YB2 (I4/mmm) by PBEsol → near-Fermi-level density of states (DOS, window half-width ≈ 0.2 eV) 0.562 states/eV per atom, mean Fermi speed 5.379 10⁵ m/s, isotropically averaged Drude plasma energy 5.554 eV, Drude plasma frequency for light polarized in the basal plane 4.764 eV, ħω_p,c 6.865 eV, mean ρ0 × λ over crystal directions 9.348 10⁻¹⁶ Ω m²
TiHfCO (P4/mmm) by PBE → near-Fermi-level density of states (DOS, window half-width ≈ 0.2 eV) 0.398 states/eV per atom, mean Fermi speed 6.107 10⁵ m/s
WC-type molybdenum monocarbide by PBEsol → near-Fermi-level density of states (DOS, window half-width ≈ 0.2 eV) 0.212 states/eV per atom, mean Fermi speed 5.664 10⁵ m/s, GH 258.6 GPa, VRH Young's modulus 630.2 GPa, C11 658.0 GPa, C12 224.5 GPa
Ge2SiC (P-4m2), -1.5% biaxial strain in the (001) plane by r2SCAN+rVV10 → near-Fermi-level density of states (DOS, window half-width ≈ 0.2 eV) 0.048 states/eV per atom, strain energy 5.370 meV/atom, mean biaxial stress (tension positive) -3.559 GPa
Ga3Ni2 (P-3m1) by vdW-DF2 → near-Fermi-level density of states (DOS, window half-width ≈ 0.2 eV) 0.350 states/eV per atom
Ti2ScN (P6_3/mmc) by PBEsol → near-Fermi-level density of states (DOS, window half-width ≈ 0.2 eV) 1.110 states/eV per atom, GH 68.94 GPa, VRH Young's modulus 174.0 GPa, C11 249.3 GPa, C12 75.28 GPa, C13 55.49 GPa
CaRu2P2 (I4/mmm), on the lattice of CaNi2P2 by PBEsol → near-Fermi-level density of states (DOS, window half-width ≈ 0.2 eV) 0.316 states/eV per atom, isotropically averaged Drude plasma energy 4.763 eV, Drude plasma frequency for light polarized in the basal plane 4.362 eV, ħω_p,c 5.477 eV, mean ρ0 × λ over crystal directions 14.21 10⁻¹⁶ Ω m², in-plane ρ0 × λ (⊥ c) 16.93 10⁻¹⁶ Ω m²
HfTa2C3 (P-3m1) by r2SCAN → near-Fermi-level density of states (DOS, window half-width ≈ 0.2 eV) 0.249 states/eV per atom, GH 228.0 GPa, VRH Young's modulus 548.4 GPa, C11 598.8 GPa, C12 143.1 GPa, C13 177.4 GPa